Calculated properties

ThGeMoO7 (space group R3m) by r²SCAN → heat of formation -2.55 eV per atom
TeSe (space group P3_221, no. 154) by r2SCAN, of the electrons alone → birefringence 0.789, refractive index 3.950 [experiment: TeSe (phase not stated): refractive index 2.8 (film, at 550 nm)]